Simulation summary

Task: estimate the r2SCAN+rVV10 result for K2MgIr8Al5Ge2 in I4/mmm.
Answer: K0 57 GPa